PBEsol ΔSCF on r2SCAN+rVV10 geometries gives an N atom (in C8H25N4Sn; bonded to 2 C and Sn, and to Hf of the surface) of reacted Sn(NMe2)4 (turned into C8H25N4Sn (with H from the slab, on Hf and O)) on hydroxylated m-HfO₂(-111) with 2.3 terminal OH, 2.3 bridging OH and 2.3 H₂O per nm² (θ = 0.76 nm⁻²) (remark: not checked against measurements; other products may be lower) a N 1s BE shift vs. N bonded to 2 C and Sn in Sn(NMe2)4(g) of -0.48 eV. RPBE//rev-vdW-DF2 predicts that the reaction Al(CH3CH(CH2)CH3)2(dmap)* → Al(CH3CH(CH2)CH3)(dmap)* + CH3CH(CH2)CH3* on Al/Cu-terminated θ-CuAl2(101) (dmap: 1-dimethylamino-2-propoxide) has a forward barrier Ea,fwd, referenced to the adsorbed reactant of 1.14 eV and an apparent activation barrier, referenced to the gas-phase reactant of 1.21 eV. PBEsol ΔSCF on r2SCAN+rVV10 geometries gives a Co atom (bonded to 4 C and Co) of intact adsorbed Co2(CO)8 on Si-terminated bare CoSi₂(111) surface (outermost trilayer Si-Co-Si) (θ = 0.91 nm⁻²) (remark: not checked against measurements; at best metastable, as a reacted form is lower; a charge-transfer final state, so the main line may lie higher; less sure for a transition metal in a compound) a Co 2p3/2 binding energy shift with respect to Co bound to 5 C and another Co in gaseous Co₂(CO)₈ (adsorbate-free surface's work function added) of -1.64 eV. r²SCAN predicts that iridium diffusion via vacancies in titanium monosilicide (Pnma) (on the Ti site, paired with a V_Ti, axes b < c < a) has a Bader charge on Ir at the saddle point of -1.21 e, an Ir magnetic moment at the saddle point of 0 μB, a V_rel (saddle point) of 0.9 Å³, a d_min(Ir-Si) at the TS of 2.44 Å and a d_min(Ir-Ti) at the TS of 3.00 Å. harmonic transition-state theory on r2SCAN+rVV10//rev-vdW-DF2 predicts that the reaction MoCp2Cl2* → MoCpCl2* + (Cp)* on Mo(110) precovered with 14.3 Zn per nm² (slab area 1.75 × 10⁻¹⁴ cm² per cell) (remark: the same calculation in rev-vdW-DF2 missed its lab check on clean surfaces' barriers; the path may rise further; only an estimate, as no saddle converged; may be too fast, as any rise to the separated fragments isn't counted) has a log10 of the forward rate constant in s⁻¹ at 200 °C of -2.0, a log10 of the forward rate constant in s⁻¹ at 300 °C of 0.7, a log10 of the forward rate constant in s⁻¹ at 400 °C of 2.6 and a log10 of the reactive sticking coefficient at 300 °C of -3.5. HSE06 gives the Zn_Al–C_Al complex in α-aluminum(III) oxide (charge +3, spin 3/2, about C3 symmetry, nucleus: C with 3 O at 1.29 Å, part of the defect, 2.86 Å from the atom with the most spin) (remark: a state with opposed spins is lower; the ground state is unsure) an isotropic ¹³C hyperfine coupling constant of 0.13 MHz, a dipolar part of the ¹³C hyperfine interaction, (A∥ − A_iso)/2 of 0.29 MHz and an integrated spin magnetization in the atom's Voronoi volume of 0.002 electrons. binary-encounter-Bethe (BEB) theory on G0W0 levels//ωB97X-D3(BJ) gives gaseous CH3CHF (name: 1-fluoroethyl radical) (remark: not checked against measurements) a total ionization cross section at an incident electron energy of 70 eV of 6.35 Å², a total ionization cross section at an incident electron energy of 100 eV of 6.42 Å², a total ionization cross section at an incident electron energy of 200 eV of 5.39 Å², a total ionization cross section at an incident electron energy of 500 eV of 3.31 Å² and a total ionization cross section at an incident electron energy of 1000 eV of 2.04 Å². r²SCAN gives a Zn atom (bonded to 4 O; 3.91 Å from the defect) at interstitial H (charge -1; as H on metal; nearest metals Zn at 1.6 Å, Zn at 1.7 Å, Zn at 2.0 Å, Zn at 2.7 Å and Zn at 3.4 Å) in amorphous Ga-Zn oxide (Ga:Zn = 1:2) (remark: not checked against measurements; a learned potential made the glass; usually not the lowest form at this charge; without the cell's charged background, about 0.2 eV higher per unit of positive charge; with the core hole its sign may differ) a ΔEB(Zn 1s, initial state) with respect to the pristine-film Zn average of -0.43 eV and an initial-state zinc 1s core-electron binding energy minus that of the same atom without the defect of -0.26 eV. RPBE//rev-vdW-DF2 gives the dissociation of adsorbed O₃ into adsorbed O₂ and O on CO-precovered Ir(111) (7.8 CO per nm²) (slab area 1.03 × 10⁻¹⁴ cm² per cell) (remark: the layer rearranges into a higher form than its reference, and a lower one may exist; an adsorbed state may be short-lived; it may split as it lands; no saddle, as the path falls straight to the products) an energy barrier of the proposed pathway from the adsorbed reactant of 0.02 eV. PBEsol on HSE06 geometries gives Tc_Si in beta-trisilicon tetranitride (charge 0, spin 1/2, about Cs symmetry, nucleus: Si with 4 N at 1.72 to 1.73 Å, 5.32 Å from the atom with the most spin, mean of 2 alike) an integrated spin magnetization in the atom's Voronoi volume of 0.001 electrons. r2SCAN on r2SCAN+rVV10 geometries predicts that an F atom (in F5W; bonded to W; accepting an H bond from O; one of 4 alike) of the adsorbed product of the step O-H* + WF6 → O-WF5* + HF on hydroxylated wurtzite ZnO(10-10) with 3.0 terminal OH, 3.0 bridging OH and 3.0 H₂O per nm² (θ = 0.75 nm⁻²) (remark: the product may have lower forms) has an initial-state Bader charge of F (no core hole) of -0.66 e and a highest minus lowest initial-state F 1s core-level shift (CLS) among like atoms of 0.47 eV. rev-vdW-DF2//r2SCAN+rVV10 predicts that BCl₃ adsorbed on tetragonal SrTiO₃(001) with a hydroxylated SrO termination carrying 3.3 OH shared between two Sr atoms and 3.3 lattice OH per square nanometre (coverage 0.83 per nm², reacted: split into BCl2 (on O and Sr) and Cl (on Sr), 1 B-Cl bond opened) (remark: not checked against measurements; the real surface's reconstruction is left out; the surface is metastable, as it has a lower form; other products may be lower) has a reactive adsorption energy E_ads vs. gas-phase adsorbate (more negative = stronger binding) of -3.10 eV. LAK on r2SCAN geometries predicts that SiGe (F-43m) with Mg on 1.56% of the Si sites (3.7×10²⁰ cm⁻³) (ordered alloy, periodic array of neutral dopants, at the undoped r2SCAN lattice, no spin-orbit coupling) (remark: not checked against measurements; its carriers are neither clearly free nor bound) has an energy of the L valley above the CBM (undoped) of 0.451 eV and a dopant-induced change in the L-valley offset from the conduction band edge of -0.006 eV. r2SCAN with a full core hole gives an O atom (neighbours Ga at 1.76 Å (which has 4 O), Ga at 1.77 Å (4 O)) in amorphous In-Ga mixed oxide with a molar In-to-Ga ratio of 1:2 (undefected host, quenched structure no. 7, broadening width 1 eV, energies corrected to reproduce the experimental peak in ZnO) (remark: such values missed their lab check; a learned potential made the glass) an O K-edge onset energy (σ = 0.25 Mb) of 531.81 eV, an intensity-weighted mean energy of the O K-edge absorption (528–548 eV) of 538.55 eV, a position of the 1st of 3 absorption peaks at the O K edge of 535.4 eV, a position of the 2nd of 3 oxygen K-edge absorption peaks of 541.3 eV and an oxygen K-edge NEXAFS peak position (3rd peak out of 3) of 544.1 eV. PBEsol (partly with r2SCAN force constants) + T-matrix and Boltzmann transport predicts that Ni_C in carbon (Fd-3m) (charge state +2, free-carrier scattering neglected, defect concentration 1 × 10²⁰ cm⁻³) (remark: the same calculation in r2SCAN missed its lab check on dopants that give free carriers; from a small supercell, whose images affect the defect strongly) has a κL at 200 K of 979 W/m-K, a κL at 400 K of 519 W/m-K and a κL at 600 K of 434 W/m-K. RPBE predicts that a single Mn adatom at a B step (with a triangular microfacet) of Zn(0001) (remark: the same calculation in r2SCAN+rVV10 missed its lab check on metal adatoms; the adatom is metastable, as it's lower once it enters or rearranges the surface) has an adatom adsorption energy at the lower step edge, referenced to the isolated atom (negative if bound) of -2.124 eV.